cubic SZn, zinc-site lead (Pb_Zn), net charge +2 e by DFT-r2SCAN -> Bader charge of S (mean over 4 atoms 2.5 Å from the defect's centre) -0.79 e, Bader charge of Zn (mean over 11 atoms 3.9 Å from the defect's centre) 0.94 e
In2O3 in the amorphous phase, In atom (bonded to 5 O; to 6 O without the defect; 2.36 Å from the defect) at an O vacancy holding one H (charge +1; as H on metal; the missing O was bonded to 4 In; nearest metals In at 2.1 Å, In at 2.1 Å, In at 2.4 Å, In at 2.5 Å and In at 3.5 Å) by HSE06 on r²SCAN geometries (remark: such values missed their lab check, which had only other elements; a learned potential made the glass; the sign means little, as η is near 1) -> quadrupole coupling C_Q of ¹¹⁵In 134 MHz
Pt(111)/monoclinic HfO2(010)/Pt(111) stack, Hf atom (bonded to 7 O at 2.08 to 2.22 Å; 1.9 Å from the defect's centre; 5.1 Å into the monoclinic HfO2(010) from the electrode's outer plane) at an O vacancy (4.1 Å into the monoclinic HfO2(010) from the electrode's outer plane) in a stack by r²SCAN ΔSCF (remark: atoms' shifts narrowly missed their lab check; one small model of the interface; atoms move off their sites; the defect has rebonded away from its first site; the frozen core made Hf's shifts 21% too large in test molecules) -> core-level Hf 4f binding-energy shift (relative to the same atom without the defect) 0.38 eV
reaction OH* → H* + O* on Si/Ti-terminated C54-TiSi2(131) (axes a < b < c) by harmonic transition-state theory on RPBE//rev-vdW-DF2 (remark: the surface itself rearranges) -> log10 of the forward rate constant in s⁻¹ (200 °C) 1.8, log10 of the forward rate constant in s⁻¹ (300 °C) 3.5, log10 of the forward rate constant in s⁻¹ (400 °C) 4.7, log10 of the backward rate constant in s⁻¹ (300 °C, per site at unit coverages) 0.7